Calculated properties

Task: estimate the r²SCAN+rVV10 result for the neutral Al self-interstitial in rhombohedral AlF3 (supercell of 32 atoms).
Answer: total spin moment ms of the cell 1 μB and largest local spin magnetic moment μ_spin 0.116 μB

Task: estimate the mBJ result for a neutral Sn monovacancy in orthorhombic ordered Sn0.5Ge0.5O2 in No. 31 (supercell of 24 atoms).
Answer: total spin moment ms of the cell 4 μB and largest local spin magnetic moment μ_spin 0.782 μB

Task: estimate the DFT (PBE) result for C substituting for N (site 3 of 4) in monoclinic Y6InAlN8 in No. 12 (12.5% C-doped).
Answer: total spin moment ms of the cell 0.991 μB and largest local spin magnetic moment μ_spin 0.321 μB

Q: What does DFT (PBE) give for Cd substituting for Na (4-fold site) in Na2CrO4 in Cmcm (1 in 12)?
A: The total spin moment ms of the cell is 1 μB and the largest local spin magnetic moment μ_spin is 0.357 μB.